Simulation summary

compound  symmetry  theory  enthalpy of formation [eV per atom]
orthorhombic TiRhZn  Cmcm  DFT (PBEsol)  -0.56